HISS run on In on Si's site near the interface of amorphous SiO2 on amorphous InGaZnO4, 5.8 Å into the amorphous SiO2 from interface 2, at a site bonded to 4 O (remark: one site in one model; a metastable level in HSE06; involves a charge at which the stack's own anions bond to each other; not converged with the cell's size; the same calculation in HSE06 missed its lab check) finished: trap energy ET − EV for the +1/0 transition, with respect to the a-InGaZnO4 valence band = 2.63 eV
HISS run on O vacancy with 2 La occupying the place of 2 neighboring Hf in the interfacial region of amorphous HfO2 on amorphous InGaZnO4, 5.7 Å from interface 1 on the amorphous HfO2 side (remark: one site in one model; a metastable level in HSE06; the same calculation in HSE06 missed its lab check) finished: trap energy ET − EV for the +1/0 transition, with respect to the a-InGaZnO4 valence band = 1.90 eV